First-principles data

Cs2Cu2Cl2IBr in #38 by HSE06 → calculated direct band gap 3.304 eV
GaAlBAs3 in P3m1, +1.5% biaxial strain in the (0001) plane by SOGGA11 → calculated direct band gap 0.164 eV
Cs3RbNa2P2 in #156 by PBEsol → calculated direct band gap 0.508 eV
cesium hydrosulfide (CsHS) in #11, -0.5% biaxial strain in the (010) plane by PBEsol → calculated direct band gap 3.124 eV
antifluorite dimagnesium carbide, +1.5% biaxial strain in the (110) plane by HSE06 → calculated direct band gap 2.078 eV
barium titanate (BaTiO3) in #11 by PBEsol → calculated direct band gap 4.066 eV [expt.: BaTiO3 (P4mm): smallest direct gap 3.05 eV (298 K, optical absorption)]
ZrTiGe2O8 in #71, at 2.5 GPa by HSE06 → calculated direct band gap 3.184 eV
Li2AlGaSe4 in #82 by SOGGA11 → calculated direct band gap 3.404 eV